Simulation summary

compound & space group & system & theory & result \\
\hline
Mn4ZnGaC2 & P-6m2 & (11-20) surface, 4.3 Å film & PBEsol & mean NN distance 2.028 Å; distance between the top and bottom atomic planes of the slab 2.876 Å; shortest interatomic distance d_min 1.847 Å \\
FeSi-type AlPd & - & (110) surface plane, 3.4 Å film & r2SCAN & mean NN distance 2.444 Å; distance between the top and bottom atomic planes of the slab 2.951 Å; shortest interatomic distance d_min 2.409 Å \\
Au2In & I4/mcm & (101) surface, 6.8 Å film & r2SCAN & mean NN distance 2.754 Å; distance between the top and bottom atomic planes of the slab 4.721 Å; shortest interatomic distance d_min 2.709 Å \\
tetragonal Co4NiPd2Pt3 & P4/mmm & (110) surface plane, 7.5 Å film & PBEsol & mean NN distance 2.518 Å; distance between the top and bottom atomic planes of the slab 5.699 Å; shortest interatomic distance d_min 2.483 Å \\
orthorhombic Ga2Ta3Zr & Fmm2 & (110) surface plane, 8.9 Å film & r2SCAN & mean NN distance 2.679 Å; distance between the top and bottom atomic planes of the slab 7.268 Å; shortest interatomic distance d_min 2.593 Å \\
monoclinic CuGe2Hf2 & C2/m & (010) surface plane, 7.6 Å film & r2SCAN & mean NN distance 2.525 Å; distance between the top and bottom atomic planes of the slab 6.131 Å; shortest interatomic distance d_min 2.294 Å \\
SrZn & Pnma & (001) surface, 6.2 Å film & r2SCAN & mean NN distance 2.853 Å; distance between the top and bottom atomic planes of the slab 4.549 Å; shortest interatomic distance d_min 2.561 Å \\
orthorhombic ordered Cs0.5K0.5PtO2 & Amm2 & (010) surface plane, 10.2 Å film & r2SCAN & mean NN distance 2.168 Å; distance between the top and bottom atomic planes of the slab 8.022 Å; shortest interatomic distance d_min 1.954 Å \\
GeLaMg2Sn & - & (100) surface slab, about 9 Å thick, with Cd for the outermost Mg & PBEsol & mean NN distance 2.803 Å; thickness between the outermost atoms 7.777 Å; substituent–host nearest-neighbor distance in the film 2.659 Å \\
AgCrTe2 & R-3m & (10-10) surface, 5.7 Å film & r2SCAN & mean NN distance 2.693 Å; distance between the top and bottom atomic planes of the slab 6.343 Å; shortest interatomic distance d_min 2.617 Å \\
tetragonal In2PdZr & P4/mmm & (110) surface plane, 6.8 Å film & r2SCAN & mean NN distance 2.845 Å; distance between the top and bottom atomic planes of the slab 4.772 Å; shortest interatomic distance d_min 2.729 Å \\
tetragonal ordered Mg0.2Zn0.8Zr & P4/mmm & (110) surface plane, 9.4 Å film & r2SCAN & mean NN distance 2.826 Å; distance between the top and bottom atomic planes of the slab 7.596 Å; shortest interatomic distance d_min 2.734 Å \\